Calculated properties

SiMe3F adsorbed on α-cristobalite SiO2(101) with 2.4 OSiMe3 and 2.4 OH per nm² (not dissociated, surface concentration 0.61E14 cm-2) was studied in ωB97M-V//r²SCAN+rVV10 (remark: not checked against measurements; distant slab atoms move, so it may depend on the cell's size; one of several forms of this termination), where its E_slab+ads − E_slab − E_ads,free equals -0.51 eV.
EtSH adsorbed on Si(111), with one Cl on each top Si atom (not dissociated, surface concentration 0.87E14 cm-2) was studied in rev-vdW-DF2//r²SCAN+rVV10 (remark: not checked against measurements), where its E_slab+ads − E_slab − E_ads,free equals -0.25 eV.
Within HSE06-D3//r²SCAN+rVV10, SiH4 on hydroxyl-covered α-Al2O3 (1-102) with μ1-OH and bridging OH densities of 4.1 and 4.1 nm⁻², respectively (not dissociated, surface concentration 0.82E14 cm-2) (remark: not checked against measurements) is found to have an E_slab+ads − E_slab − E_ads,free of -0.60 eV.